DFT results

According to HISS, a regular Si–Si bond with an extra F near the interface of SiO<sub>2</sub> on Si<sub>0.5</sub>Ge<sub>0.5</sub>(001) at its own relaxed lattice constant (z = 0.7 Å into Si<sub>0.5</sub>Ge<sub>0.5</sub>, with z = 0 at interface 2) (remark: one site in one model; a metastable level in HSE06; the passivant doesn't stay bonded at the defect; the same calculation in HSE06 missed its lab check) has an E<sub>t</sub> − E<sub>v</sub> (0/-1), Si<sub>0.5</sub>Ge<sub>0.5</sub> of 0.61 eV.